Cl-covered Ge(110), neutral S atom on Ge's site, 1.36 nm² cell; rev-vdW-DF2//r2SCAN+rVV10 (remark: r2SCAN+rVV10 missed its lab check; includes the strain of a crowded layer); segregation energy from the sixth atomic layer to the top atomic layer (negative if favourable): -0.67 eV; segregation energy from the sixth atomic layer to the third atomic layer (negative if favourable): -0.62 eV; segregation energy from the sixth atomic layer to the top atomic layer, with that site's Cl gone to the gas as ½ Cl2 (negative if favourable): -0.19 eV
Cl on O's site in amorphous In-Ga-Zn oxide (In:Ga:Zn = 5:1:6), at an O site originally bonded to Ga at 1.82 Å, In at 2.13 Å, In at 2.19 Å; HSE (remark: a learned potential made the glass; not checked against measurements; one site in one model); Fermi level, counted upwards from the conduction band minimum, at which the ion takes two electrons and parts into a neutral O vacancy and a distant ion (charge +1): 0.70 eV
dissociation of adsorbed CHCHCCHCHCHCCH into adsorbed CHCHCCHCHCHCC and H on Rh(100); harmonic transition-state theory on RPBE//rev-vdW-DF2; log10 of the forward rate constant in s⁻¹ (200 °C): 4.8; log10 of the forward rate constant in s⁻¹ (300 °C): 6.3; log10 of the forward rate constant in s⁻¹ (400 °C): 7.3; log10 of the backward rate constant in s⁻¹ (300 °C, per site at unit coverages): 7.4
hydroxylated hexagonal La2O3(0001) surface at a coverage of 10.0 OH nm⁻², surface O atom (bonded to 5 La; 3.3 Å below the adsorbate-free surface's top heavy atom) beside the adsorbed product of the step O-H* + AlCl3 → O-AlCl2* + HCl, coverage 0.83 × 10¹⁴ cm⁻²; r2SCAN on r2SCAN+rVV10 geometries (remark: one of several forms of this termination; the surface is metastable, as it has a lower form; the product may have lower forms); Bader charge of O (ground state): -1.39 e
bare Cu(111) surface, surface Cu atom (bonded to 3 Cu, and to C of the adsorbate; 1.9 Å above the adsorbate-free surface's top heavy atom) beside the adsorbed product of the step AlMe* → Al* + Me* (earlier: AlMe3 monomer dissociates at its bond to Me, then the fragment gives Me to the face), coverage 1.14 × 10¹⁴ cm⁻²; RPBE ΔSCF on r2SCAN+rVV10 geometries (remark: its lab check passed, but had no case like this; the product may have lower forms); core-level Cu 2p3/2 binding energy (from the Fermi level, calibrated to one measured line): 932.13 eV; core-level Cu 2p3/2 binding-energy shift (relative to the substrate's own line): -0.68 eV
outward diffusion of P at the TiN(100) surface, 1.4 P atoms/nm², from its most stable site 2.15 to 4.3 Å deep to that on the surface; r2SCAN+rVV10 on rescaled rev-vdW-DF2 geometries (remark: not checked against measurements; metastable, as a structure with a displaced host atom lies over 1 eV lower; the saddle leads to a state with a displaced host atom; not the effective barrier, as the route passes a lower minimum that would trap the atom); energy of the saddle point relative to the starting site (without zero-point energy): 0.48 eV
CO-precovered Ru(0001) (9.8 CO per nm²) with adsorbed N2O, supercell area of 1.02 nm²; optB88-vdW//rev-vdW-DF2 (remark: the same calculation in rev-vdW-DF2 missed its lab check on clean surfaces; an adsorbed state may be short-lived); change in adsorption energy from the clean surface (positive if weaker): 0.37 eV
F-terminated m-ZrO2(-111) (18.0 F nm⁻²), ligand transfer F* + Zn(C2H5)2 → C2H5* + ZnF(C2H5), which hands C2H5 to a top Zr atom (originally bonded to 5 F and 3 O), 1.33 nm² supercell; r2SCAN+rVV10 (remark: the starting site has a lower form; the surface is metastable, as it has a lower form); C-Zr distance at the transition state (a bond that the reaction forms): 2.50 Å; Zn-F distance at the transition state (a bond that the reaction forms): 2.02 Å; Zn-C distance at the transition state (a bond that the reaction breaks): 2.23 Å; F-Zr distance at the transition state (a bond that the reaction breaks): 2.03 Å; lower bound on the transition state's imaginary frequency: 45 cm-1
antipolar o-HfO2 (Pbca) with 6.25% Y cation substitution compensated by 1.56% vacancies on the O sublattice, in-plane lattice fixed to the polar phase's (001) plane at +2% biaxial strain, most stable orientation of this phase, one Hf30Y2O63 special quasirandom structure; r2SCAN+rVV10 (remark: not checked against measurements); shortest edge of the pseudocubic cell: 4.948 Å; middle edge of the pseudocubic cell: 5.135 Å; longest edge of the pseudocubic cell: 5.350 Å
homogeneous gas-phase abstraction Al(CH3CH(CH3)O)(CH3)2 + NH2 ⟶ Al(CH3CH(CH2)O)(CH3)2 + NH3; ωB97M-V//ωB97X-D3(BJ); Eckart tunneling factor at the highest transition state (100 °C): 1; Eckart tunneling factor at the highest transition state (200 °C): 1; Eckart tunneling factor at the highest transition state (300 °C): 1; Eckart tunneling factor at the highest transition state (400 °C): 1
amorphous ternary oxide containing indium and gallium in a mole ratio of 2 to 1, O atom (neighbours Ga at 1.88 Å (which has 4 O), In at 2.18 Å (5 O), In at 2.19 Å (6 O), In at 2.22 Å (5 O); 3.11 Å from the defect) at interstitial H (charge -1; as H on metal; nearest metals In at 1.9 Å, In at 2.3 Å, Ga at 3.0 Å, Ga at 3.1 Å and In at 3.2 Å); r2SCAN ΔSCF (remark: not checked against measurements; a learned potential made the glass; usually not the lowest form at this charge; without the cell's charged background, about 0.2 eV higher per unit of positive charge); core-level O 1s binding-energy shift (relative to its element's mean in the defect-free film): 0.48 eV
the aqueous cleavage of the Ga-P bond of Ga(OH)2(H2O)-PH2 (a cluster model of GaP) by H3PO4, 3 further explicit waters, etchant at 1 mol/L, a path on which the metal first binds the new group; PBE0-D3(BJ)/SMD//B3LYP-D4 (remark: this method missed its lab check; includes the metal's uptake of water; the metal may hold too few waters); Gibbs energy of the second transition state relative to the separated reactants (H transfer, 25 °C): 13.9 kJ/mol